First-principles data

Nb4N5 (niobium nitride) (space group I4/m) by r2SCAN-L => DOS within ~0.2 eV of EF 0.216 states/eV per atom
MoAs2 (space group C2/m), +3.6% biaxial strain in the (001) plane by SCAN+rVV10 => DOS within ~0.2 eV of EF 0.445 states/eV per atom
HgPb4Se4Te (space group I4mm) by SCAN => DOS within ~0.2 eV of EF 0.081 states/eV per atom
intermetallic Ni3AgSn3 (space group Cm) by LDA => DOS within ~0.2 eV of EF 0.507 states/eV per atom
La2InO2 (lanthanum indium oxide) (space group I4/mmm), (001) biaxial strain, ε = -0.8% by r2SCAN => DOS within ~0.2 eV of EF 0.838 states/eV per atom, strain energy 0.634 meV/atom, half-trace of the in-plane stress tensor (compression negative) -0.902 GPa
intermetallic Mn4FePtNi4 (space group P4mm) by HSE06 => DOS within ~0.2 eV of EF 0.189 states/eV per atom, DOS spin polarization near EF 23.50 %, highest spin magnetic moment among all atomic sites 4.068 μ_B
CaAuAs (calcium gold arsenide) (space group P-6m2), uniaxial ε_[1-100] = +2.4%, ε⊥ = 0 by HSE06 => DOS within ~0.2 eV of EF 0.163 states/eV per atom, mean Fermi velocity ⟨vF⟩ 5.124 10⁵ m/s
Hf2Ti2NbN5 (hafnium titanium niobium nitride) (space group R-3m), (0001) biaxial strain, ε = +2.4% by GAM => DOS within ~0.2 eV of EF 0.395 states/eV per atom
Nb6W (space group R-3) by MS2 => DOS within ~0.2 eV of EF 1.218 states/eV per atom
trinickel silicide (space group Pm-3m), shear strain of +1.2% between the [110] and [001] directions by SCAN => DOS within ~0.2 eV of EF 0.533 states/eV per atom, mean Fermi velocity ⟨vF⟩ 1.583 10⁵ m/s, strain energy 0.785 meV/atom, shear stress τ 2.014 GPa
Nb5Pb (space group Cmmm) by r2SCAN => DOS within ~0.2 eV of EF 0.789 states/eV per atom, Voigt–Reuss–Hill shear modulus 54.54 GPa, polycrystalline Young's modulus (Hill) 147.3 GPa, Poisson's ratio νH in the Hill approximation 0.350, polycrystalline longitudinal sound velocity 4.905 km s⁻¹, polycrystalline transverse sound velocity 2.353 km s⁻¹
intermetallic InFeIr2 (space group Fm-3m), at the lattice parameters of MgFeIr2 by LDA => DOS within ~0.2 eV of EF 0.868 states/eV per atom, mean Fermi velocity ⟨vF⟩ 2.269 10⁵ m/s, DOS spin polarization near EF -74.18 %, highest spin magnetic moment among all atomic sites 2.903 μ_B
trigonal barium disilicide (space group P-3m1), ε_[11-20] = -1.6%, uniaxial by HSE06 => DOS within ~0.2 eV of EF 0.207 states/eV per atom, mean Fermi velocity ⟨vF⟩ 6.703 10⁵ m/s
HfCr3N2 (hafnium chromium nitride) (space group P4mm) by r2SCAN+SOC (remark: doubtful) => DOS within ~0.2 eV of EF 0.392 states/eV per atom, highest spin magnetic moment among all atomic sites 2.923 μ_B, maximum on-site orbital magnetic moment (absolute value) 0.027 μ_B
Zr2Ru3IrSi2Ge (space group Amm2) by PBEsol => DOS within ~0.2 eV of EF 0.514 states/eV per atom
YSe2 (space group C2/m), on the lattice of ScSe2 by rSCAN => DOS within ~0.2 eV of EF 0.155 states/eV per atom